First-principles data

Ga<sub>3</sub>PAs<sub>2</sub> (space group P3m1) (-1.5% biaxial strain in the (0001) plane) was studied in SevenNet-0 (machine-learned potential) (remark: without LO-TO splitting), where its maximum zone-center phonon frequency (no LO-TO splitting) equals 344 cm-1. Cd<sub>4</sub>Hg<sub>2</sub>SSe<sub>5</sub> (space group P3m1) was studied in PET-OMAD-S (machine-learned potential) (remark: without LO-TO splitting), where its maximum zone-center phonon frequency (no LO-TO splitting) equals 252 cm-1. KNaTa2S6 (space group P4/mmm) was studied in DFT-r2SCAN (remark: without LO-TO splitting), where its maximum zone-center phonon frequency (no LO-TO splitting) equals 441 cm-1. Co2PdNi (space group Pmmm) was studied in EAM (force field) (remark: without LO-TO splitting), where its maximum zone-center phonon frequency (no LO-TO splitting) equals 283 cm-1.